DFT results

| compound | system | theory | remark | core-level O 1s binding-energy shift (relative to O bonded to C in gaseous RuCpEt(CO)2) [eV] |
|---|---|---|---|---|
| hydroxyl-covered monoclinic ZrO₂(1̄11) with a bridging OH density of 4.5 × 10¹⁴ cm⁻² | O atom (bonded to C, and to Zr of the surface) of intact adsorbed RuCpEt(CO)2, coverage 0.75 per nm² | PBEsol ΔSCF on r2SCAN+rVV10 geometries | not checked against measurements | -0.30 |